{"formula": "BeZnSi2P4", "sg": "I-4", "xc": "r2SCANh", "theoretical bandgap energy [eV]": 2.0}
{"formula": "Mn3MoO6", "sg": "R-3, no. 148", "xc": "r2SCAN+U", "B0 [GPa]": 135}
{"formula": "InSbS", "sg": "Pnma, no. 62", "xc": "rev-vdW-DF2", "magnetization M [μB per atom]": 0.0}
{"formula": "V6AlSn", "sg": "Pm-3, no. 200", "xc": "r2SCAN", "B0 [GPa]": 121}
{"formula": "Nb10C7", "sg": "C2/m, no. 12", "xc": "r2SCAN", "formation energy [eV/atom]": -0.6}
{"formula": "Hf2Hg", "sg": "I4/mmm, no. 139", "case": "(001)-oriented surface", "xc": "r2SCAN", "E_surf [J/m²]": 1.5}
{"formula": "BeGeP2", "sg": "I-42d", "xc": "r2SCAN", "theoretical Kane energy EP of the lowest direct interband transition [eV]": 0.00}
{"formula": "PrNi2B2C", "sg": "I4/mmm, no. 139", "xc": "r2SCAN", "B0 [GPa]": 180}
{"formula": "CuIn2AsS2", "sg": "I-4m2, no. 119", "xc": "r2SCAN", "remark": "without scattering by electrons", "r2SCAN phonon thermal conductivity in the a direction at 300 K from Boltzmann transport theory [W/m-K]": 6.83, "b-axis lattice thermal conductivity at 300 K from the Boltzmann transport equation with r2SCAN [W/m-K]": 6.83, "c-axis phonon thermal conductivity κph at T = 300 K (Boltzmann transport equation, r²SCAN meta-GGA) [W/m-K]": 4.92, "average lattice thermal conductivity κL at 300 K without isotope scattering (Boltzmann transport equation, r2SCAN) [W/m-K]": 6.21, "max. principal κL (300 K, BTE, r2SCAN) [W/m-K]": 6.83}
{"formula": "BaSiN2", "sg": "Cmce, no. 64", "xc": "r2SCAN+rVV10", "formation energy [eV/atom]": -1.4}
{"formula": "ZrTe4", "sg": "P21/m", "xc": "r2SCAN+rVV10", "D_calc [g/cc]": 6.15, "energy relative to the most stable decomposition products [meV per atom]": 13, "cohesive energy (E_coh) [eV/atom]": 3.83}
{"formula": "Pr3Mg4Tl4", "sg": "Immm, no. 71", "xc": "r2SCAN", "electrical resistivity due to phonon scattering at 300 K along the least resistive direction [micro-ohm cm]": 28.57}
{"formula": "Ba2CrTaO6", "sg": "P6_3/mmc, no. 194", "xc": "r2SCAN", "phonon mean free path at 50% cumulative lattice thermal conductivity at 300 K (BTE, r2SCAN) [nm]": 56.9, "τ_4ph⁻¹/τ_tot⁻¹ for heat-carrying modes (r2SCAN-BTE, T = 300 K) [%]": 4.9}
{"formula": "Ca2Rh3Ge", "sg": "R-3m, no. 166", "xc": "r2SCAN", "formation energy [eV/atom]": -0.7}
{"formula": "Mn2Ga3", "sg": "P4/m, no. 83", "xc": "r2SCAN", "B0 [GPa]": 90}
{"formula": "ScHfN2", "sg": "R-3m, no. 166", "case": "(10-14)-oriented surface", "xc": "r2SCAN", "E_surf [J/m²]": 1.6}
{"formula": "Ba3Fe3NbSi2O14", "sg": "P321, no. 150", "xc": "Boltzmann equation in r2SCAN+U", "remark": "without scattering by spins", "lattice thermal conductivity anisotropy κ_max/κ_min at 300 K (r2SCAN+U, BTE)": 1.59, "κ_lat along the lowest-conductivity axis (T = 300 K, BTE, r²SCAN+U) [W/m-K]": 1.70, "r2SCAN+U direction-averaged lattice thermal conductivity κL at 300 K [W/m-K]": 2.03}
{"formula": "phoenicochroite (Pb2CrO5)", "xc": "r2SCAN", "B0 [GPa]": 41}
{"formula": "Li3Sn4Se8", "sg": "R-3m", "case": "(11-26) surface", "xc": "r2SCAN+rVV10", "remark": "perhaps lowered by a distortion", "E_surf [J/m²]": 0.5}
{"formula": "langasite-type La3Zn3Ge2SbO14", "xc": "r2SCAN", "D_calc [g/cc]": 5.81, "energy relative to the most stable decomposition products [meV per atom]": 3, "cohesive energy (E_coh) [eV/atom]": 5.30}
{"formula": "Al4GeO8", "sg": "C2/m, no. 12", "xc": "Boltzmann equation in the hybrid HSE06", "wave-like tunneling fraction of κL at 300 K from the Boltzmann transport equation with HSE06 [%]": 1.85, "lattice thermal conductivity anisotropy ratio κ_max/κ_min at 300 K (BTE, HSE06)": 2.55, "LTC in the most thermally resistive direction at 300 K from the phonon Boltzmann equation at the HSE06 level [W/m-K]": 15.95, "average phonon broadening relative to mode frequency at 300 K from the BTE with the HSE06 hybrid functional [%]": 0.85, "orientation-averaged phonon thermal conductivity at 300 K calculated with the HSE06 hybrid functional [W/m-K]": 26.5}
{"formula": "Mg2(BO3)F", "sg": "Pnma, no. 62", "xc": "r2SCAN", "modulus of rigidity [GPa]": 65, "modulus of elasticity [GPa]": 167}
{"formula": "Ti3GeO", "sg": "Cmcm", "case": "(131) surface", "xc": "r2SCAN", "E_surf [J/m²]": 1.7}
{"formula": "Cs2NiCl5", "sg": "P4/mmm, no. 123", "xc": "r2SCAN", "volume per atom [Å³/atom]": 32}